Computed values

When ordered W₀.₅Mo₀.₅O₃ (Cmm2) is calculated with DFT (r2SCAN) (remark: doubtful), the direction-averaged hole mass m_h (harmonic mean) is 1.665 mₑ.

When BaO₆SrZr₂ (P4/mmm) (+6.75% shear deformation between [100] and [001]) is calculated with DFT (LDA) (remark: doubtful), the direction-averaged hole mass m_h (harmonic mean) is 1.186 mₑ.

We ran TASK on O₄SiZr (P2₁/c) (remark: doubtful) and found that its direction-averaged hole mass m_h (harmonic mean) is 2.160 mₑ.

When N₄Sn₃ (I-43d) is calculated with r2SCAN+rVV10 (remark: doubtful), the direction-averaged hole mass m_h (harmonic mean) is 1.023 mₑ.

We ran DFT (PBE) on SnPSe3 (P21/c) (-2% uniaxial strain along [100]) and found that its direction-averaged hole mass m_h (harmonic mean) is 0.835 mₑ, its strain energy is 1.397 meV atom⁻¹ and its uniaxial stress (tension positive) is -0.793 GPa.

When a sheet of Sc2Te3 (-1% uniaxial strain along a shortest lattice vector) is calculated with DFT (PBE), the direction-averaged hole mass m_h (harmonic mean) is 0.170 mₑ, the strain energy is 0.634 meV atom⁻¹ and the σ_2D (uniaxial, tensile positive) is -0.641 N/m.

We ran r2SCAN+D4 on a sheet of InBiSb4Se6Te3 and found that its direction-averaged hole mass m_h (harmonic mean) is 0.527 mₑ.

When Nb₂O₁₀TaV (Pm) (ε_[100] = +1.5%, uniaxial) is calculated with r2SCAN+D3(BJ) (remark: doubtful), the direction-averaged hole mass m_h (harmonic mean) is 2.041 mₑ.

We ran DFT (PBEsol) on AlGaIn₂O₆ (R3) (+2.4% (0001) biaxial strain) (remark: doubtful) and found that its direction-averaged hole mass m_h (harmonic mean) is 1.991 mₑ and its strain energy is 14.58 meV atom⁻¹.

We ran DFT (PBEsol) on I₆KPb₂Rb (P4/mmm) and found that its direction-averaged hole mass m_h (harmonic mean) is 0.114 mₑ.

We ran MS2 on ordered In₀.₂₅Ga₀.₇₅P (R3m) (-1.5% (0001) biaxial strain) and found that its direction-averaged hole mass m_h (harmonic mean) is 0.296 mₑ.

We ran DFT (LDA) on MgZrTiO5 (Amm2) (+4.5% shear strain between [100] and [010]) and found that its direction-averaged hole mass m_h (harmonic mean) is 2.981 mₑ.